{"formula": "BaCaMoWO8", "sg": "I-4", "xc": "LDA", "remark": "doubtful: it includes the strain energy of another functional's geometry", "enthalpy of formation [eV per atom]": -2.90}
{"formula": "monoclinic ordered SnS0.5Se1.5", "sg": "C2/m, no. 12", "xc": "PBE+D3(BJ)", "enthalpy of formation [eV per atom]": -0.40}
{"formula": "Ge6 S5 Te1", "case": "atomically thin sheet", "xc": "LDA", "enthalpy of formation [eV per atom]": -0.17}
{"formula": "Ni3Sn2", "sg": "Pnma", "xc": "LDA", "remark": "doubtful: it includes the strain energy of another functional's geometry", "enthalpy of formation [eV per atom]": -0.21, "lab value": "Ni3Sn2 (phase not stated): formation enthalpy -155 kJ/mol (293 K)"}
{"formula": "TiSnSe4", "sg": "P2/m", "xc": "PET-OMat-S (machine-learned potential)", "remark": "doubtful: it includes the strain energy of another functional's geometry", "enthalpy of formation [eV per atom]": -0.65}
{"formula": "tetragonal Ag1 Cu1 In4", "sg": "I422, no. 97", "xc": "r²SCAN", "remark": "doubtful: it includes the strain energy of another functional's geometry", "enthalpy of formation [eV per atom]": 0.00}
{"formula": "cubic Au1 Pt3", "sg": "Pm-3m, no. 221", "xc": "GGA-PBE", "remark": "doubtful: it includes the strain energy of another functional's geometry", "enthalpy of formation [eV per atom]": 0.09}
{"formula": "orthorhombic Fe2 Pd1 Pt1", "sg": "Pmmm, no. 47", "xc": "GGA-PBE", "enthalpy of formation [eV per atom]": -0.15}
{"formula": "trigonal ordered In0.5Ga0.5Se", "sg": "P3m1, no. 156", "case": "atomically thin sheet, 1L nanosheet", "xc": "optB86b-vdW", "remark": "doubtful: it includes the strain energy of another functional's geometry", "enthalpy of formation [eV per atom]": -0.44}
{"formula": "ScGaAlInO6", "sg": "R3", "xc": "SevenNet-0 (machine-learned potential)", "enthalpy of formation [eV per atom]": -2.42}
{"formula": "cubic C1 Ge1 Sn14", "sg": "F-43m, no. 216", "xc": "LDA", "enthalpy of formation [eV per atom]": 0.23}
{"formula": "monoclinic Mo1 S1 Te1", "sg": "Cm, no. 8", "case": "atomically thin sheet, 1L nanosheet", "xc": "PBE+D3(BJ)", "enthalpy of formation [eV per atom]": -0.51}